Simulation summary

polar orthorhombic (Pca21) HfO2, (001) film at -3% biaxial strain, uniform polarization reversal with the polar and spacer layers swapping roles by HSE06 on r2SCAN+rVV10 geometries -> calculated VBM–CBM gap (at the transition state) 6.25 eV
SrHfO3 (perovskite, 8 f.u.) with Sr-for-Hf substitution (×1) and O vacancy (×1), lowest arrangement found, stress-free, space group P1 by DD-PBE0 on r2SCAN+rVV10 geometries (remark: not checked against measurements) -> calculated VBM–CBM gap 4.56 eV